Calculated properties

r²SCAN+rVV10 predicts that a rearranged form of bare β-Si3N4(0001), after replacing 2.0 N per nm² by 3 Cl each (1.50 nm² cell) (remark: a rebuilt layer, which a real surface needn't reach; from a provisional projection) has a mean ICOHP of the intact Si–N back bonds before modification, for surface Si bonded to 1 Cl of the added atoms of -7.50 eV and a ⟨ICOHP⟩ of intact Si–N backbonds, after modification, surface Si with 1 added Cl of -7.94 eV. ωB97M-V/SMD//B3LYP-D4 gives the sixth intermediate in the aqueous cleavage of the Si-N bond of Si(NH2)3-N(CH3)SiH3 (a cluster model of SiCN) by water (helped by H3PO4) (3 further explicit waters, etchant at 1 mol/L, associative path; at this point: adduct) a bond order (Wiberg) of the Si–N linkage to the departing fragment of 0.80, an intrinsic atomic orbital (IAO) charge on the Si center of 1.76 e, an IAO charge on the leaving N of -1.01 e and a Wiberg bond index (WBI) for the new Si-O bond of 0.78. rev-vdW-DF2 on r²SCAN+rVV10 geometries predicts that one Cl2 molecule in porous organosilicate glass (SiCOH) with a CH3:Si ratio of 2:3 (Si27C18O45H54 model) (at one cell's bottleneck, centred 2.44 Å from the nearest atom of the undisturbed glass, closest contact Cl to H 2.81 Å) (remark: not checked against measurements; the glass is a bond-switching model; for the intact gas, which may also react with the glass) has an activation energy for permeation, from the gas phase to the top of the easiest path through the glass of -0.20 eV and an activation energy for diffusion, from the most stable site to the top of the easiest path through the glass of 0.28 eV. DD-PBE0 on HSE06 geometries predicts that a Hf vacancy in monoclinic HfO2 (P2_1/c, no. 14) (charge -3, spin 1/2, about C1 symmetry, nucleus: Hf with 7 O at 1.95 to 2.28 Å, 4.65 Å from the atom with the most spin) (remark: this charge is never the stable one) has a Voronoi spin population of the atom of 0.000 electrons. r²SCAN+rVV10 gives the reaction Mn(acac)2* + 2 H* (on O) → Mn vacancy holding 2 H + Mn(acac)2(g) at a top Mn atom (originally bonded to 5 O) on clean MnO(100) (1.35 nm² cell) (remark: not checked against measurements; a state may be metastable; a structure isn't fully relaxed) an energy required for desorption of the etch product of 2.85 eV. CCSD(T)//ωB97X-D3(BJ) predicts that the gas-phase dissociative electron attachment e⁻ + BMe2(NH2) → BMe(NH2) + CH3⁻ (remark: not checked against measurements) has a reaction threshold energy from thermochemistry at 0 K of 4.36 eV. r²SCAN-D4//ωB97X-D3(BJ) predicts that the gas-phase dissociative ionization e⁻ + SiF3(OPh) → SiF2(OPh) + F⁺ + 2 e⁻ (remark: not checked against measurements) has a reaction threshold energy from thermochemistry at 0 K of 24.37 eV. r2SCAN meta-GGA gives N on O's site in amorphous In-Zn oxide (In:Zn = 1:5) (charge +1, as N bonded to an O, with O bonded to Zn at 1.94 Å, In at 2.20 Å, In at 2.56 Å, and N bonded to Zn at 1.95 Å, In at 2.11 Å, In at 2.29 Å) (remark: a learned potential made the glass) a r(O–N) of 1.523 Å, a harmonic frequency of the defect's highest localized mode with the host clamped of 785 1/cm, a Bader charge of that O of -0.90 e and a Bader charge of that N of -0.85 e. ωB97M-V//ωB97X-D3(BJ) predicts that the gas-phase dissociation Zr(MeCp) → Zr + MeCp (remark: not checked against measurements; a ground state's spin is unsure; an atom's spin-orbit lowering may be too small) has a BDE at 0 K of 3.88 eV. PBE0-D3(BJ)//ωB97X-D3(BJ) gives gaseous CHF2CF2 (name: 1,1,2,2-tetrafluoroethyl radical) an adiabatic ionization potential of 8.95 eV. RPBE//rev-vdW-DF2 predicts that flake-C10 adsorbed on Ir(111) (flake-C10: two fused rings of six bare carbon atoms) (remark: the same calculation in rev-vdW-DF2 missed its lab check) has a formation energy ΔE_f with respect to gaseous CH4 and H2 of 21.01 eV. r2SCAN meta-GGA gives an O atom (bonded to 1 In and 2 Ga; 3.65 Å from the defect) at an O vacancy holding two H (charge +2; as one H on metal and a hydroxyl; the missing O was bonded to 1 Ga and 2 Zn; nearest metals Ga at 2.1 Å, Zn at 2.2 Å, Zn at 2.5 Å, Zn at 3.3 Å and Ga at 3.9 Å) in low-density a-InGaZnO4 (ρ = 5.53 g/cm³) (remark: not checked against measurements; a learned potential made the glass; without the cell's charged background, about 0.2 eV higher per unit of positive charge; with the core hole its sign may differ) a ΔE_B(O 1s, initial state) with respect to the pristine-film O average of 0.24 eV and a defect-induced initial-state shift in the O 1s binding energy of the same atom of 0.02 eV. TASK predicts that an O vacancy with added 2 H near the interface of amorphous Al2O3 on amorphous InGaZn4O7 (1.0 Å into the amorphous InGaZn4O7 from interface 1) (remark: one site in one model; one charge is only metastable; the same calculation in HSE06 missed its lab check) has a (+2/+1) charge transition level above the a-InGaZn4O7 VBM of 4.11 eV. PBEsol + Boltzmann transport with a constant mean free path predicts that Ti3Pd5 (P4/mmm) (r2SCAN structure) (remark: the same calculation in r2SCAN missed its lab check; the lattice has imaginary phonons at 295 K in one or more functionals; the mean Hall coefficient's sign depends on the scattering that is assumed; so anisotropic that a polycrystal's value can lie far from the mean) has an ordinary low-field Hall coefficient R_H for B ∥ a at 295 K (negative for electrons) of 0.369 ×10⁻¹⁰ m³/C, a low-field ordinary Hall coeff. (295 K, B ∥ c, n-type negative) of 1.11 ×10⁻¹⁰ m³/C and an ordinary Hall effect (OHE) coefficient averaged over orientations at 295 K (weak field, negative for electrons) of 0.615 ×10⁻¹⁰ m³/C. r²SCAN with semicore states predicts that an O atom (bonded to 1 In, 1 Ga and 1 Zn at 1.84 to 2.09 Å) in amorphous 3:1:2 indium-gallium-zinc oxide (defect-free, quenched sample 1) (remark: such values missed their lab check; a learned potential made the glass) has a ¹⁷O quadrupolar coupling constant C_Q of 5.55 MHz. r2SCAN meta-GGA gives the F interstitial in hexagonal VSi2 (P6_222, no. 180) an Ω_rel (supercell size: 243 sites) of 15.2 Å³, a separation between the defect atom and its nearest Si neighbour of 1.70 Å and a Bader charge of the F defect atom of -0.97 e.